First-principles data

the thallium osmium fluoride Tl$_3$OsF$_8$ (space group P6$_3$mc, hexagonal) was studied in HSE06, where its theoretical least direct gap equals 1.69 eV.

Within r2SCAN, Rb3Ga2F9 (space group P63/mmc) is found to have a nearest neighbours (Ga–F) of 1.82 Å and a nearest neighbours (Rb–F) of 2.98 Å.

NaZn(BH4)3 (space group P21/c) was studied in r2SCAN, where its r2SCAN gap without the coupling equals 6.23 eV.

Within r²SCAN with spin–orbit coupling, delta-CdI$_2$O$_6$ is found to have a valence spin splitting of 15 meV, a conduction spin splitting of 40 meV and a conduction spin splitting coefficient α of 0.46 eV Å.

Within r2SCAN, La11Rh4In9 (space group Cmmm) is found to have a field gradient Vzz (Rh) of 16.0 ×10²¹ V/m² and a field gradient's asymmetry (Rh) of 0.62.

InBa$_2$O$_3$Cl (space group P4/nmm, tetragonal) was studied in r2SCAN, where its elastic constant (C11) equals 129 GPa, its elastic constant (C12) equals 72.4 GPa, its elastic constant (C13) equals 42.1 GPa, its elastic constant (C33) equals 94.9 GPa, its elastic constant (C44) equals 30.6 GPa and its elastic constant (C66) equals 60.0 GPa.

Within r²SCAN+rVV10, the gold plutonium bromide Au$_2$PuBr$_6$ (space group C2/c, monoclinic) is found to have a sizes of spin moments (with spin-orbit coupling, Pu) of 3.91 μB.

BaSb$_2$F$_8$ (space group C2/m, monoclinic) was studied in r²SCAN+rVV10, where its nearest neighbours (Sb–F) equals 1.98 Å and its nearest neighbours (Ba–F) equals 2.65 Å.

Within r²SCAN+rVV10, ZnH$_2$F$_{14}$As$_2$ (space group P-1, triclinic) is found to have an electrons per atom (filled shells, H 1s) of 0.3, a band centre from the valence band top (filled shells, H 1s) of -6.03 eV, an electrons per atom (filled shells, F 2p) of 5.6 and a band centre from the valence band top (filled shells, F 2p) of -2.00 eV.

Within r²SCAN+rVV10, MoTiTe$_3$F (space group P3m1, trigonal) is found to have a hole mass (in the ab plane) of 0.83 m_e.

Within r2SCAN, intermetallic MgRu$_5$Ga$_6$ (space group Immm, orthorhombic) is found to have an absorption of a small sphere in water (400 to 700 nm) of 15 μm²/μm³ and an absorption of a small sphere in water (700 to 1350 nm) of 4.7 μm²/μm³.

intermetallic Ba$_2$Bi$_3$ (space group Immm, orthorhombic) was studied in r²SCAN+rVV10, where its nearest neighbours (Bi–Bi) equals 3.23 Å and its nearest neighbours (Ba–Bi) equals 3.66 Å.

La$_4$AsPS$_2$ (space group P2/m, monoclinic) was studied in r²SCAN+rVV10, where its nearest neighbours (La–P) equals 2.97 Å, its nearest neighbours (La–S) equals 2.99 Å and its nearest neighbours (La–As) equals 3.01 Å.

Within r²SCAN+rVV10, Rb4CePu3S8 (space group R-3m) is found to have a nearest neighbours (Pu–S) of 2.82 Å, a nearest neighbours (Ce–S) of 2.86 Å and a nearest neighbours (Rb–S) of 3.32 Å.

the actinium iron hafnium oxide AcFeHfO$_5$ (space group C2/c, monoclinic) was studied in r²SCAN+U, where its electrons per atom (filled shells, Hf 5d) equals 1.7, its band centre from the valence band top (filled shells, Hf 5d) equals -2.91 eV, its electrons per atom (filled shells, O 2p) equals 4.9 and its band centre from the valence band top (filled shells, O 2p) equals -2.00 eV.

Within r²SCAN+rVV10, Sb-121 Moessbauer spectrometry of GaHgSbTe (space group R3m, rhombohedral) is found to have an isomer shift against InSb (Sb) of 0.42 mm/s, a quadrupole coupling (Sb) of 0.25 mm/s, a field gradient Vzz (Sb) of -0.58 ×10²¹ V/m² and a field gradient's asymmetry (Sb) of 0.00.

Within r²SCAN+rVV10, C$_{10}$H$_8$O$_8$Zn (space group C2/c, monoclinic) is found to have a mean Bader basin volume (Zn) of 10.9 Å³, a mean Bader basin volume (H) of 3.7 Å³, a mean Bader basin volume (C) of 8.7 Å³ and a mean Bader basin volume (O) of 15.8 Å³.

Within r²SCAN+rVV10, intermetallic K$_3$In$_2$Bi$_2$ (space group Immm, orthorhombic) is found to have a quadrupole coupling size (Bi) of 389 MHz and a highest NQR line (Bi) of 60.7 MHz.

ordered GaSb$_{0.75}$As$_{0.25}$ (space group I-42m, tetragonal) was studied in r²SCAN+rVV10, where its electron effective mass equals 0.07 m_e.

intermetallic CaY$_2$MgAu$_4$ (space group R-3m, rhombohedral) was studied in r2SCAN, where its states at Fermi level with spin-orbit coupling equals 0.49 per eV per atom.

Within r2SCAN, Rh2FeSi (space group I4/mmm) is found to have a unscreened plasma energy of free electrons of 5.39 eV, a least unscreened plasma energy over polarisations of 4.47 eV, a lowest plasmon of 17.79 eV, a sunlight absorbed by an opaque piece of 45 %, a daylight through a 10 nm film of 19 % and a width of hyperbolic range of 0.00 eV.

Within r2SCAN, Sr2InGa4Al3 (space group P-4m2) is found to have an electrons per atom (filled shells, In 5s) of 1.0, a band centre from the Fermi level (filled shells, In 5s) of -6.27 eV, an electrons per atom (filled shells, In 5p) of 2.1, a band centre from the Fermi level (filled shells, In 5p) of -3.89 eV, an electrons per atom (filled shells, Ga 4s) of 1.1 and a band centre from the Fermi level (filled shells, Ga 4s) of -6.71 eV.

IrOF$_2$ (space group Pca2$_1$, orthorhombic) was studied in HSE06, where its theoretical band gap equals 0.71 eV.

UK$_2$O$_2$Se$_2$ (space group C2/m, monoclinic) was studied in r2SCAN, where its field gradient Vzz (K) equals 0.22 ×10²¹ V/m², its field gradient's asymmetry (K) equals 0.09, its quadrupole coupling size (K) equals 0.317 MHz, its highest NQR line (K) equals 0.159 MHz, its field gradient Vzz (U) equals 42.1 ×10²¹ V/m² and its field gradient's asymmetry (U) equals 0.56.